When electrons in B6P in R-3m is calculated with r2SCAN with spin–orbit coupling, the thermoelectric power (TEP) at 300 K with doping of 1e+18 per cubic centimetre is -490 μV/K, the thermoelectric power (TEP) at 300 K with doping of 1e+19 per cubic centimetre is -294 μV/K, the thermoelectric power (TEP) at 300 K with doping of 1e+20 per cubic centimetre is -121 μV/K and the thermoelectric power (TEP) at 300 K with doping of 1e+21 per cubic centimetre is -33 μV/K.